| compound | space group | case | functional | remark | result |
|---|---|---|---|---|---|
| Al2GeO5 | Cmcm, No. 63 | (001) face, 9.4 Å slab | vdW-DF3-opt2 | - | electron affinity 4.27 eV |
| Pt3NaO4 | Pm-3n, No. 223 | N dopant on an O site (N(O)), 1 in every 16 substituted | r2SCAN+D3(BJ)-ATM | - | density of states within about 0.4 eV of the Fermi level 0.237 states/eV per atom |
| Ni2MgCa2 | Immm, No. 71 | - | DFT (PBEsol) | - | energy of formation -0.12 eV/atom |
| WMoS2Te2 | P21/m | I substituting for S (next to 3 W), 1 in 8 | optB88-vdW | doubtful: it includes the strain energy of another functional's geometry | substitution energy 0.91 eV |
| Ca2O2Cl3 | C2/m, No. 12 | - | r2SCAN meta-GGA | - | density of states within about 0.2 eV of the Fermi level 0.632 states/eV per atom |
| ordered Ge0.75Si0.25 | Pmc2_1, No. 26 | (010) face, H-capped slab of thickness 20.6 Å | rMS-RPBEl | - | electron affinity 3.53 eV |
| GaCuMg4 | C2/c, No. 15 | (001) face, 4.8 Å slab | HSE06 hybrid DFT | - | work function 3.49 eV |
| Cu2Te | C2/m, No. 12 | neutral antisite Te on the Cu sublattice (Te(Cu)) (11-fold site), 24-site supercell, μ_Cu at the Cu-rich limit | HSE06+D3(BJ) | doubtful: it includes the strain energy of another functional's geometry | defect formation energy 2.09 eV |